chromium diantimonide (Pnnm, No. 58) by DFT (r2SCAN) → shortest Cr–Sb bond length 2.74 Å